Simulation summary

compound, symmetry, theory, remark, formation energy [eV per atom]
AlPd2Mg2, Immm, HSE, -, -0.77
La4IrZn3, P4/mmm, vdW-DF-cx, doubtful: it includes the strain energy of another functional's geometry, -0.39
MnFr2Cl6, Fm-3m, r²SCAN, -, -1.75
ordered Cd0.5Hg0.5S0.25Se0.75, P3m1, MACE-MPA-0 (machine-learned potential), -, -0.42
ordered Rb0.2Cs0.4K0.4F, C2/m, r²SCAN, -, -2.87
SnMgN2, I-42d, PET-OMAD-S (machine-learned potential), -, -0.45
HgRb2F5, P4/mmm, r²SCAN, -, -2.13
AlCu2Ta, Fm-3m, r²SCAN, -, -0.03
ordered Ta0.75Nb0.25Cr2, P-4m2, PET-OMat-S (machine-learned potential), -, -0.11
ordered Ti0.75Zr0.25Ru, Pmmm, GGA-PBEsol, -, -0.69
Ni9WCr2, P-3m1, AM05, doubtful: it includes the strain energy of another functional's geometry, 0.00
GaAl4InN6, Cm, PET-OMAD-S (machine-learned potential), -, -1.09